Calculated properties

[r2SCAN meta-GGA] monoclinic hafnia, W interstitial defect (W_i), total magnetic moment 0 μB for q = +4 and 1 μB for q = +3 (remark: the spin is unsure; a lower electronic state was found; such energies were too low in their lab check): vertical optical emission energy, conduction band to defect, charge +4 before capture = 2.03 eV, vertical excitation energy from the defect level to the CBM, initial charge state +3 = 3.89 eV
[HSE06-D3(BJ)//r2SCAN+rVV10] bare α-Al2O3(1-102), etch step (*Cl)2(*O)2AlCl → the surface without it + AlCl3(g) (AlCl3 leaving; once the site has reacted with 3 HCl), 1.22 nm² cell (remark: not checked against measurements; a lower path may exist; other bonds change too; the products lie above the transition state; the saddle covers only part of the step): overall reaction barrier, taken as the greatest climb from any state to a later one on the energy profile including desorption = 3.13 eV